Relaxed structures from a DFT study of the reaction Ga(CH3)3(g) + NH2* → NH(Ga(CH3)2)* + CH4(g) (exchange with a surface group; the two bonds swap partners) at a surface Al atom on otherwise clean AlN(10-10)

They can include metastable forms and reference structures, such as a clean host or a free molecule. Learned potentials proposed many of the starting structures, and made any amorphous part.

A slab (Al48C3GaH28N49), relaxed in r2SCAN+rVV10 with the first 48 atoms held:
129
Lattice="12.4152 0 0 0 9.9456 0 0 0 25" pbc="T T F"
H 0 4.48 6
H 3.104 4.48 6
H 6.208 4.48 6
H 9.311 4.48 6
H 0 9.453 6
H 3.104 9.453 6
H 6.208 9.453 6
H 9.311 9.453 6
H 0 2.213 6.542
H 3.104 2.213 6.542
H 6.208 2.213 6.542
H 9.311 2.213 6.542
H 0 7.186 6.542
H 3.104 7.186 6.542
H 6.208 7.186 6.542
H 9.311 7.186 6.542
Al 0 0 7.501
Al 3.104 0 7.501
Al 6.208 0 7.501
Al 9.311 0 7.501
N 0 1.898 7.501
N 3.104 1.898 7.501
N 6.208 1.898 7.501
N 9.311 1.898 7.501
Al 0 4.973 7.501
Al 3.104 4.973 7.501
Al 6.208 4.973 7.501
Al 9.311 4.973 7.501
N 0 6.871 7.501
N 3.104 6.871 7.501
N 6.208 6.871 7.501
N 9.311 6.871 7.501
Al 1.552 2.486 8.397
Al 4.656 2.486 8.397
Al 7.76 2.486 8.397
Al 10.863 2.486 8.397
N 1.552 4.385 8.397
N 4.656 4.385 8.397
N 7.76 4.385 8.397
N 10.863 4.385 8.397
Al 1.552 7.459 8.397
Al 4.656 7.459 8.397
Al 7.76 7.459 8.397
Al 10.863 7.459 8.397
N 1.552 9.357 8.397
N 4.656 9.357 8.397
N 7.76 9.357 8.397
N 10.863 9.357 8.397
N 1.559 1.878 10.175
N 4.646 1.879 10.176
N 7.754 1.882 10.181
N 10.872 1.88 10.179
Al 1.549 4.928 10.197
Al 4.651 4.938 10.184
Al 7.762 4.933 10.194
Al 10.868 4.932 10.201
N 1.554 6.842 10.177
N 4.658 6.848 10.176
N 7.758 6.845 10.18
N 10.86 6.845 10.176
Al 1.549 9.92 10.195
Al 4.65 9.923 10.191
Al 7.763 9.918 10.194
Al 10.869 9.917 10.198
Al 9.32 2.48 11.04
Al -0.001 7.455 11.044
Al 3.1 7.461 11.033
Al 6.208 7.46 11.031
Al 9.315 7.455 11.043
Al 0.025 2.475 11.08
Al 3.093 2.465 11.102
Al 6.186 2.473 11.053
N 0.001 4.364 11.086
N 3.121 4.361 11.084
N 6.195 4.367 11.095
N 9.305 4.367 11.097
N 0.001 9.338 11.088
N 3.107 9.341 11.086
N 6.206 9.34 11.085
N 9.31 9.34 11.09
N 0.015 1.863 12.881
N 3.093 1.885 12.901
N 6.199 1.877 12.867
N 9.316 1.856 12.876
Al 3.045 4.91 12.896
Al 6.247 4.933 12.908
N 3.127 6.812 12.867
N 6.201 6.828 12.887
N 9.305 6.827 12.884
N 12.405 6.814 12.864
Al 3.077 9.936 12.946
Al 6.216 9.924 12.934
Al 0.014 4.908 12.961
Al 9.319 4.925 12.971
Al 0.01 9.914 12.968
Al 9.32 9.904 12.961
Al 7.762 2.593 13.489
Al 10.885 2.587 13.515
Al 1.551 7.526 13.51
Al 4.648 7.617 13.471
Al 7.761 7.583 13.516
Al 10.869 7.566 13.517
Al 4.641 2.434 13.744
N 4.659 4.327 13.742
N 7.749 4.343 13.747
N 10.864 4.338 13.736
N 1.561 4.373 13.734
N 1.558 9.27 13.711
N 7.753 9.331 13.731
N 10.866 9.314 13.734
N 4.654 9.355 13.733
Al 1.536 2.545 13.835
H 4.639 4.641 14.713
H 4.739 0.781 15.411
N 4.762 1.803 15.565
C 1.485 1.854 15.721
H 2.249 1.073 15.866
H 5.7 1.99 15.92
H 0.578 1.31 16.008
H 2.971 4.673 16.249
H 1.532 2.694 16.434
Ga 3.554 2.336 17.047
C 3.507 4.29 17.122
H 4.522 4.697 17.134
H 2.997 4.642 18.019
H 3.402 9.933 18.01
C 3.505 0.982 18.446
H 4.425 1.005 19.034
H 2.667 1.149 19.125

A slab (Al48C3GaH28N49), relaxed in r2SCAN+rVV10 with the first 48 atoms held:
129
Lattice="12.4152 0 0 0 9.9456 0 0 0 25" pbc="T T F"
H 0 4.48 6
H 3.104 4.48 6
H 6.208 4.48 6
H 9.311 4.48 6
H 0 9.453 6
H 3.104 9.453 6
H 6.208 9.453 6
H 9.311 9.453 6
H 0 2.213 6.542
H 3.104 2.213 6.542
H 6.208 2.213 6.542
H 9.311 2.213 6.542
H 0 7.186 6.542
H 3.104 7.186 6.542
H 6.208 7.186 6.542
H 9.311 7.186 6.542
Al 0 0 7.501
Al 3.104 0 7.501
Al 6.208 0 7.501
Al 9.311 0 7.501
N 0 1.898 7.501
N 3.104 1.898 7.501
N 6.208 1.898 7.501
N 9.311 1.898 7.501
Al 0 4.973 7.501
Al 3.104 4.973 7.501
Al 6.208 4.973 7.501
Al 9.311 4.973 7.501
N 0 6.871 7.501
N 3.104 6.871 7.501
N 6.208 6.871 7.501
N 9.311 6.871 7.501
Al 1.552 2.486 8.397
Al 4.656 2.486 8.397
Al 7.76 2.486 8.397
Al 10.863 2.486 8.397
N 1.552 4.385 8.397
N 4.656 4.385 8.397
N 7.76 4.385 8.397
N 10.863 4.385 8.397
Al 1.552 7.459 8.397
Al 4.656 7.459 8.397
Al 7.76 7.459 8.397
Al 10.863 7.459 8.397
N 1.552 9.357 8.397
N 4.656 9.357 8.397
N 7.76 9.357 8.397
N 10.863 9.357 8.397
N 1.559 1.879 10.177
N 4.646 1.878 10.178
N 7.755 1.882 10.18
N 10.872 1.88 10.183
Al 1.551 4.929 10.195
Al 4.653 4.939 10.184
Al 7.761 4.933 10.195
Al 10.865 4.933 10.199
N 1.554 6.843 10.177
N 4.657 6.849 10.177
N 7.758 6.844 10.18
N 10.861 6.846 10.177
Al 1.55 9.921 10.193
Al 4.652 9.921 10.192
Al 7.761 9.917 10.194
Al 10.866 9.917 10.196
Al 9.317 2.48 11.044
Al -0.001 7.453 11.044
Al 3.101 7.463 11.036
Al 6.209 7.461 11.036
Al 9.313 7.454 11.045
Al 0.024 2.478 11.078
Al 3.097 2.466 11.099
Al 6.188 2.472 11.058
N 0.001 4.366 11.084
N 3.12 4.36 11.082
N 6.196 4.366 11.092
N 9.307 4.367 11.095
N 0.001 9.338 11.082
N 3.103 9.343 11.084
N 6.207 9.341 11.083
N 9.31 9.339 11.087
N 0.029 1.863 12.895
N 3.091 1.879 12.909
N 6.198 1.874 12.868
N 9.316 1.855 12.878
Al 3.052 4.917 12.89
Al 6.249 4.93 12.907
N 3.119 6.816 12.871
N 6.203 6.825 12.886
N 9.307 6.824 12.886
N 12.409 6.817 12.87
Al 0.004 9.907 12.949
Al 3.085 9.927 12.945
Al 6.213 9.923 12.941
Al 0.008 4.911 12.954
Al 9.318 4.921 12.971
Al 9.316 9.902 12.958
Al 7.757 2.586 13.505
Al 10.882 2.581 13.52
Al 1.551 7.538 13.518
Al 4.651 7.607 13.484
Al 7.76 7.578 13.521
Al 10.867 7.566 13.52
N 4.658 4.332 13.724
N 7.751 4.339 13.742
N 10.867 4.333 13.733
N 1.56 4.365 13.716
N 1.552 9.286 13.713
N 4.652 9.345 13.718
N 7.755 9.326 13.725
N 10.867 9.315 13.723
Al 4.648 2.436 13.762
Al 1.561 2.567 13.77
H 4.621 4.63 14.701
H 1.17 1.041 15.179
H 4.61 0.896 15.575
N 4.61 1.92 15.574
H 0.471 2.667 15.691
C 1.28 1.933 15.832
H 2.763 5.045 15.958
H 5.427 2.194 16.114
Ga 3.053 2.595 16.722
H 0.991 1.444 16.767
C 3.246 4.565 16.812
H 4.301 4.862 16.86
H 2.776 4.941 17.723
H 3.186 0.469 18.184
C 3.243 1.543 18.383
H 4.196 1.739 18.879
H 2.451 1.788 19.096

A slab (Al48H19N49), relaxed in r2SCAN+rVV10 with the first 48 atoms held:
116
Lattice="12.4152 0 0 0 9.9456 0 0 0 25" pbc="T T F"
H 0 4.48 6
H 3.104 4.48 6
H 6.208 4.48 6
H 9.311 4.48 6
H 0 9.453 6
H 3.104 9.453 6
H 6.208 9.453 6
H 9.311 9.453 6
H 0 2.213 6.542
H 3.104 2.213 6.542
H 6.208 2.213 6.542
H 9.311 2.213 6.542
H 0 7.186 6.542
H 3.104 7.186 6.542
H 6.208 7.186 6.542
H 9.311 7.186 6.542
Al 0 0 7.501
Al 3.104 0 7.501
Al 6.208 0 7.501
Al 9.311 0 7.501
N 0 1.898 7.501
N 3.104 1.898 7.501
N 6.208 1.898 7.501
N 9.311 1.898 7.501
Al 0 4.973 7.501
Al 3.104 4.973 7.501
Al 6.208 4.973 7.501
Al 9.311 4.973 7.501
N 0 6.871 7.501
N 3.104 6.871 7.501
N 6.208 6.871 7.501
N 9.311 6.871 7.501
Al 1.552 2.486 8.397
Al 4.656 2.486 8.397
Al 7.76 2.486 8.397
Al 10.863 2.486 8.397
N 1.552 4.385 8.397
N 4.656 4.385 8.397
N 7.76 4.385 8.397
N 10.863 4.385 8.397
Al 1.552 7.459 8.397
Al 4.656 7.459 8.397
Al 7.76 7.459 8.397
Al 10.863 7.459 8.397
N 1.552 9.357 8.397
N 4.656 9.357 8.397
N 7.76 9.357 8.397
N 10.863 9.357 8.397
N 1.564 1.887 10.202
N 4.646 1.874 10.153
N 7.77 1.874 10.152
N 10.85 1.884 10.202
Al 1.552 4.929 10.201
Al 4.651 4.943 10.181
Al 7.77 4.933 10.191
Al 10.858 4.927 10.207
N 1.555 6.844 10.183
N 4.645 6.846 10.174
N 7.766 6.84 10.174
N 10.863 6.845 10.181
Al 1.55 9.92 10.201
Al 4.657 9.918 10.187
Al 7.765 9.917 10.188
Al 10.858 9.919 10.204
Al 6.212 2.481 11
Al 6.21 7.443 11.02
Al 3.102 7.466 11.041
Al 12.412 7.455 11.048
N 6.209 9.31 11.047
Al 3.14 2.466 11.093
Al 9.273 2.471 11.11
Al 12.41 2.481 11.064
N 0.005 4.368 11.102
N 3.121 4.36 11.106
N 6.194 4.376 11.066
N 9.305 4.359 11.1
Al 9.312 7.458 11.052
N 0 9.341 11.094
N 9.308 9.347 11.101
N 3.107 9.351 11.097
N 6.22 1.836 12.694
N 12.413 1.862 12.908
Al 3.074 4.92 12.923
Al 6.264 4.925 12.881
N 0.004 6.826 12.888
N 3.119 6.823 12.895
N 6.19 6.82 12.865
N 9.307 6.813 12.88
Al 6.23 9.916 12.872
N 3.168 1.888 12.961
N 9.239 1.872 12.975
Al 9.286 4.897 12.976
Al 12.408 4.922 12.976
Al 3.108 9.935 12.967
Al 9.294 9.92 12.988
Al 12.409 9.903 12.97
Al 1.57 2.59 13.543
Al 1.554 7.576 13.521
Al 4.666 7.63 13.475
Al 7.753 7.553 13.515
Al 10.855 7.561 13.521
Al 10.83 2.588 13.552
N 4.672 4.308 13.74
N 7.73 4.347 13.741
N 10.858 4.343 13.743
N 1.56 9.324 13.729
N 7.735 9.301 13.723
N 10.857 9.311 13.734
N 4.681 9.368 13.715
Al 4.834 2.407 13.759
Al 7.588 2.541 13.768
N 1.562 4.348 13.75
H 4.723 4.631 14.708
N 6.16 2.165 15.227
H 6.181 1.194 15.54
H 6.169 2.737 16.065

A slab (Al48C2GaH24N49), relaxed in r2SCAN+rVV10 with the first 48 atoms held:
124
Lattice="12.4152 0 0 0 9.9456 0 0 0 25" pbc="T T F"
H 0 4.48 6
H 3.104 4.48 6
H 6.208 4.48 6
H 9.311 4.48 6
H 0 9.453 6
H 3.104 9.453 6
H 6.208 9.453 6
H 9.311 9.453 6
H 0 2.213 6.542
H 3.104 2.213 6.542
H 6.208 2.213 6.542
H 9.311 2.213 6.542
H 0 7.186 6.542
H 3.104 7.186 6.542
H 6.208 7.186 6.542
H 9.311 7.186 6.542
Al 0 0 7.501
Al 3.104 0 7.501
Al 6.208 0 7.501
Al 9.311 0 7.501
N 0 1.898 7.501
N 3.104 1.898 7.501
N 6.208 1.898 7.501
N 9.311 1.898 7.501
Al 0 4.973 7.501
Al 3.104 4.973 7.501
Al 6.208 4.973 7.501
Al 9.311 4.973 7.501
N 0 6.871 7.501
N 3.104 6.871 7.501
N 6.208 6.871 7.501
N 9.311 6.871 7.501
Al 1.552 2.486 8.397
Al 4.656 2.486 8.397
Al 7.76 2.486 8.397
Al 10.863 2.486 8.397
N 1.552 4.385 8.397
N 4.656 4.385 8.397
N 7.76 4.385 8.397
N 10.863 4.385 8.397
Al 1.552 7.459 8.397
Al 4.656 7.459 8.397
Al 7.76 7.459 8.397
Al 10.863 7.459 8.397
N 1.552 9.357 8.397
N 4.656 9.357 8.397
N 7.76 9.357 8.397
N 10.863 9.357 8.397
N 4.643 1.875 10.148
N 1.568 1.888 10.207
N 7.773 1.874 10.15
N 10.854 1.886 10.201
Al 1.551 4.928 10.201
Al 4.648 4.942 10.18
Al 7.769 4.937 10.184
Al 10.855 4.927 10.211
N 1.556 6.845 10.185
N 4.645 6.845 10.175
N 7.767 6.841 10.174
N 10.861 6.843 10.184
Al 1.554 9.922 10.203
Al 4.655 9.918 10.187
Al 7.763 9.916 10.188
Al 10.862 9.919 10.202
Al 6.206 2.475 10.988
Al 6.208 7.448 11.019
Al 3.103 7.471 11.048
N 6.208 9.311 11.045
Al 0.001 2.481 11.07
Al 3.147 2.462 11.111
Al 9.278 2.468 11.101
N 0 4.368 11.103
N 3.119 4.358 11.099
N 6.203 4.372 11.061
N 9.291 4.361 11.118
Al -0.001 7.455 11.051
Al 9.311 7.457 11.053
N 0.001 9.342 11.093
N 9.311 9.344 11.093
N 3.107 9.356 11.1
N 6.199 1.831 12.672
N 0.004 1.864 12.915
Al 3.066 4.921 12.911
Al 6.244 4.931 12.854
N 0.002 6.825 12.891
N 3.117 6.821 12.893
N 6.207 6.819 12.859
N 9.296 6.811 12.897
Al 6.209 9.917 12.877
N 3.192 1.892 12.99
N 9.254 1.872 12.956
Al 9.295 4.899 12.981
Al 12.408 4.92 12.978
Al 0.001 9.904 12.97
Al 3.119 9.937 12.982
Al 9.307 9.919 12.97
Al 1.557 7.574 13.527
Al 4.669 7.602 13.504
Al 7.749 7.59 13.51
Al 10.856 7.561 13.528
Al 1.584 2.585 13.558
Al 10.838 2.585 13.562
Al 7.587 2.424 13.74
N 1.559 4.346 13.746
N 4.666 4.336 13.704
N 10.853 4.343 13.748
N 1.562 9.323 13.728
N 4.68 9.341 13.716
N 7.74 9.333 13.704
N 10.859 9.31 13.726
Al 4.883 2.438 13.824
N 7.715 4.316 13.778
H 4.704 4.661 14.67
N 6.279 2.459 15.222
H 5.93 6.494 15.641
Ga 7.198 4.175 15.754
H 6.295 1.758 15.956
C 6.054 5.689 16.379
H 9.215 2.726 16.475
H 9.573 4.431 16.726
H 5.054 5.357 16.673
C 8.789 3.676 16.814
H 6.501 6.155 17.26
H 8.543 3.557 17.872
